Computed values

compound	symmetry	system	theory	remark	result
BaPd2P4	I4/mmm	r2SCAN structure	r2SCAN+SOC	-	specific Sharvin conductance, (001) plane 0.200 ×10¹⁵ S/m²; specific Sharvin conductance, (100) plane 0.244 ×10¹⁵ S/m²; specific Sharvin conductance, (110) plane 0.260 ×10¹⁵ S/m²; specific Sharvin conductance, (101) plane 0.233 ×10¹⁵ S/m²; specific Sharvin conductance, (111) plane 0.243 ×10¹⁵ S/m²
LaF₃ surface with (0001) orientation	-	reaction La(C2H5)* + F* + Zn(C2H5)2(g) → La(C2H5)2* + ZnF(C2H5)(g) at a top La atom (originally bonded to 9 F), 1.33 nm² surface cell	r2SCAN+rVV10	not checked against measurements; a state may be metastable	reaction energy ΔE for taking up the ligand 1.78 eV
IGZO	P2/m	gallium vacancy defect, chemically ordered cations, lowest-energy relaxed structure in each charge state	DFT-HSE06	a doubtful state; not checked against measurements	Ω_rel at q = 0 6.4 Å^3
gaseous Hf(OMe)4(CO)⁻	-	doublet, anion of: carbonyltetramethoxohafnium	ωB97X-D3(BJ)	-	zero-point vibrational energy 4.649 eV
AlH* → Al* + H* step on the (111) surface of Al₃Sc with mixed Al/Sc termination	-	-	RPBE//rev-vdW-DF2	this method puts whole depositions too far uphill	ΔE_r (each adsorbed species calculated separately) -0.19 eV
OH-terminated amorphous TiO₂ (4.1 OH nm⁻²)	-	reaction O-H* + MoCl5 → O-MoCl4* + HCl at a full inhibitor layer of acetylacetone (enol) (bound by Hacac + OH* → C5H7O2* + H2O; 2.0 per nm²), 1.46 nm² supercell	HSE06-D3(BJ)//r2SCAN+rVV10	not checked against measurements; one patch of a glass that a learned potential made	energy of the transition state with respect to the separated reactants -0.72 eV; activation energy from the adsorbed state 0.41 eV; change in transition-state energy due to the inhibitor (inhibited − uninhibited, most favorable site on each) 0.40 eV; energy of the adsorbed products relative to the separated reactants -1.73 eV; energy of the separated products relative to the separated reactants -1.45 eV
isolated neutral C–Sn atom pair	-	positive sign corresponds to δ+ on Sn, lowest electronic state obtained	scalar-relativistic r2SCAN	-	dipole moment with the atoms 0.45 Å apart -1.71 D; dipole moment with the atoms 0.5 Å apart -1.40 D; dipole moment with the atoms 0.6 Å apart -1.09 D; dipole moment with the atoms 0.7 Å apart -0.73 D; dipole moment with the atoms 0.8 Å apart -0.17 D; dipole moment with the atoms 0.9 Å apart 0.45 D
H transfer from H₂O* to Me-amd* to form HMe-amd* and OH* on Ru(0001)	-	HMe-amd: N,N'-dimethylacetamidine, Me-amd: N,N'-dimethylacetamidinate	RPBE//rev-vdW-DF2	-	activation energy relative to the separately adsorbed reactants 0.47 eV